optB88-vdW//rev-vdW-DF2 gives AlH(CH3)2* dissociation to AlH(CH3)* + CH3* on the Al termination of θ-CuAl2(001) at a precoverage of 21.9 Cu atoms nm⁻² (simulation cell of 1.46 nm² in the surface plane) (remark: this method puts whole depositions too far uphill; the surface itself rearranges; the layer rearranges into a lower form than its reference; it may split as it lands; a bond is so stretched that an adsorbate may be little more than its pieces; an adsorbed state may be short-lived; the layer has a lower arrangement that the search missed; the layer is metastable) a ΔE_rxn (species adsorbed separately) of 0.83 eV. r2SCAN+rVV10 predicts that the etch step *ReCl4 + *Cl → ReCl5(g) (the Re is an adatom, and takes Cl from the terrace) on Re(0001) with 5.7 Cl/nm² on the terrace (lateral cell area of 1.05 nm²) (remark: not checked against measurements; the open-shell product is less sure) has a reaction energy including product desorption of 4.62 eV. RPBE//r2SCAN+rVV10 predicts that the reaction O-H* + O-Hf(C5H5)(NMe2)2* → (O)2Hf(C5H5)(NMe2)* + HNMe2 (later ligand exchange; following O-H* + HfCp(NMe2)3 → O-Hf(C5H5)(NMe2)2* + HNMe2; the grafted Hf is bonded to one O of the surface) on a-SiO2 surface, OH coverage 4.1 nm⁻² (1.45 nm² slab cell) (remark: not checked against measurements; one patch of a glass that a learned potential made) has a ΔE_rxn (separated products) of -0.39 eV, an energy change of reaction up to the adsorbed products of 0.01 eV and a product desorption energy of -0.40 eV. rev-vdW-DF2 predicts that the reaction CH2CHCH* + O* → CHCHCH* + OH* on Co(0001) (remark: not checked against measurements) has a ΔE_rxn (species adsorbed separately) of 0.21 eV. r2SCAN+rVV10//rev-vdW-DF2 gives CH3CHO(a) → CH3CO(a) + H(a) on the W(110) facet (remark: not checked against measurements) a ΔE_rxn (species adsorbed separately) of -0.77 eV. RPBE//rev-vdW-DF2 gives the reaction CN* → C* + N* on Si-terminated IrSi(011) (axes b < a < c) (remark: not checked against measurements) a ΔE_rxn (species adsorbed separately) of 2.20 eV. r2SCAN+rVV10//rev-vdW-DF2 predicts that the MoSi2(110) surface step (CH3)3CNH(a) → (CH3)3CN(a) + H(a) (tetragonal phase, Mo/Si-terminated) (remark: not checked against measurements) has a ΔE_rxn (species adsorbed separately) of -0.69 eV. optB88-vdW//rev-vdW-DF2 predicts that splitting of chemisorbed HF into fluorine and hydrogen adatoms on Mo(321) pre-covered by fluorine at 10.8 atoms/nm² (simulation cell of 1.11 nm² in the surface plane) (remark: not checked against measurements) has a ΔE_rxn (species adsorbed separately) of -0.69 eV. RPBE//rev-vdW-DF2 gives the reaction C2H4* → CH2CH* + H* on N-terminated ε-TaN(10-11) (remark: not checked against measurements) a ΔE_rxn (species adsorbed separately) of -0.17 eV. rev-vdW-DF2 predicts that CHOH(a) → HCO(a) + H(a) on RhAl(110)-Al/Rh (remark: not checked against measurements) has a ΔE_rxn (species adsorbed separately) of -0.74 eV. r2SCAN+rVV10 predicts that the reaction AlMe3 → AlCH3* + CH3* + CH3* (in which further bonds part too; AlMe3 = trimethylaluminium) on bare Ru(0001) (1.01 nm² cell) (remark: not checked against measurements; other bonds change too) has a reaction energy to the adsorbed products relative to the separated reactants (annealed surface) of -3.35 eV. HSE06-D3(BJ)//r2SCAN+rVV10 predicts that the reaction [C5H7O2]* + Mo(C6H6)2 → [C5H7O2]Mo(C6H6)* + C6H6 at a full inhibitor layer of acetylacetone (enol) (bound by Hacac + OH* → C5H7O2* + H2O; 3.6 per nm²) on amorphous Al2O3 with 7.2 OH per nm² (1.11 nm² cell) (remark: not checked against measurements; a structure isn't fully relaxed; one patch of a glass that a learned potential made; the slab has a lower form) has a reaction energy including product desorption, relative to the separated reactants of 1.52 eV. r2SCAN+rVV10//rev-vdW-DF2 predicts that the reaction cyclo[C(CH2CH3)(SiI2)CHCHCHCH]* → cyclo[C(CH2CH3)(SiI)CHCHCHCH]* + I* on Ni/Si-terminated NiSi(111) (remark: not checked against measurements) has a ΔE_rxn (species adsorbed separately) of -0.59 eV. r2SCAN+rVV10//rev-vdW-DF2 predicts that loss of one H atom from adsorbed CH3C(CH2)CH3 to the surface, forming CH3C(CH2)CH2* and H*, on Al-terminated RuAl(100) (remark: not checked against measurements) has a ΔE_rxn (species adsorbed separately) of -0.25 eV. r2SCAN+rVV10 gives the reaction GeH3* → GeH2* + H* (decomposition of an adsorbed fragment; the group's H moves to a surface Si atom that is bonded to its site, and its Ge atom bonds to a surface Si atom that is bonded to its site) at neighbouring atoms of two dimers in one row (Si-GeH3 and Si-H) on otherwise clean Si(001)-2×1 (2.36 nm² cell) (remark: not checked against measurements) a best-site reaction energy to the product, among the sites sampled of -1.02 eV. r2SCAN+rVV10//rev-vdW-DF2 gives the reaction NbBr5* + Si* → NbBr4* + SiBr* on Si-terminated NbSi2(10-12) (remark: this method puts whole depositions too far uphill) a ΔE_rxn (species adsorbed separately) of -0.91 eV. rev-vdW-DF2//r2SCAN+rVV10 gives the reaction 2 As (top layer) → As2(g) + a dimer vacancy (desorption of a group V dimer) at the two atoms of one dimer (bare As and bare As) on bare c(4×4)β-reconstructed InAs(001) surface (mid-block dimer, 1.48 nm² periodic cell) (remark: not checked against measurements; for the first to leave a perfect terrace) a ΔE_rxn (separated products) of 3.54 eV. RPBE//rev-vdW-DF2 predicts that the reaction Ti(NH)I* + H* → Ti(NH)* + HI* on N/Ti-terminated TiN(100) (remark: this method puts whole depositions too far uphill) has a ΔE_rxn (species adsorbed separately) of 2.58 eV. r2SCAN+rVV10//rev-vdW-DF2 predicts that the reaction TiCl* + H* → Ti* + HCl* on Si-terminated TiSi(210) (axes b < c < a) (remark: this method puts whole depositions too far uphill) has a ΔE_rxn (species adsorbed separately) of 2.42 eV. optB88-vdW//r2SCAN+rVV10 predicts that the reaction N-H* + MoO2(acac)2 → N-MoO(OH)(acac)2* (MoO2(acac)2 = bis(acetylacetonato)dioxomolybdenum) on amorphous Si3N4 with 4.3 NH2 and 4.3 NH per nm² (2.33 nm² cell) (remark: not checked against measurements; its edge-sharing tetrahedra may be unusually reactive; one patch of a glass that a learned potential made; the slab has a lower form) has a reaction energy to the adsorbed products relative to the separated reactants (annealed surface) of -0.85 eV. r2SCAN+rVV10 gives the reaction Si-N + H2O → Si-OH + H-N of one molecule with one Si-N bond in SiN:H (Si-rich, amorphous, H content 13 at.%, model Si52N56H16) (average of 3 typical bonds) (remark: this method missed its lab check on reaction energies; the glass is a bond-switching model; many such bonds gave no path; at some sites the attacked bond doesn't fully break) a reaction energy relative to the gas-phase molecule and the pristine glass (negative = exothermic) of 0.52 eV. RPBE//rev-vdW-DF2 gives the elementary step CHCHCHCC* + * → CHCHCC* + CH* on Al-terminated Al3Ta(110) (remark: not checked against measurements) a ΔE_rxn (species adsorbed separately) of 0.56 eV. RPBE//r2SCAN+rVV10 gives the reaction SiCl2(g) → SiCl2* (addition to dangling bonds; one Si atom bonds to the bare site) at a bare Si atom on 4H-SiC(11-20) with all other sites capped by H (neighbouring C capped by H, 1.07 nm² simulation cell) (remark: not checked against measurements) an E(product) − E(separated reactants) of -0.94 eV. RPBE//r2SCAN+rVV10 gives the reaction SiH2* → SiH* + H* (decomposition of an adsorbed fragment; the group's H moves to a surface Si atom that is bonded to its site) bridging neighbouring atoms of two dimers in one row (Si and Si) on Si(001)-(2×1), otherwise clean, 1 subsurface P atom under the site (2.36 nm² slab cell) (remark: not checked against measurements) a ΔE_rxn of 0.07 eV and a best-site reaction energy to the product, among the sites sampled of -0.23 eV.